amorphous InGaZnO4 of low density (5.24 g/cm³), O atom (of a hydroxyl; neighbours In at 2.22 Å (which has 5 O), In at 2.23 Å (6 O), In at 2.41 Å (3 O); H at 0.972 Å; 0.97 Å from the defect) at interstitial H (charge -1; as a hydroxyl; nearest metals In at 2.5 Å, In at 2.7 Å, Zn at 2.8 Å, In at 2.8 Å and In at 3.1 Å) / HSE06 ΔSCF on r²SCAN geometries (remark: a learned potential made the glass; metals trap two of the electrons, and in HSE06 such forms are almost never as stable as charge +1; includes a lasting rearrangement of the glass; without the cell's charged background, about 0.2 eV higher per unit of positive charge) / O 1s XPS binding energy shift vs. the mean over O atoms in the defect-free film 1.47 eV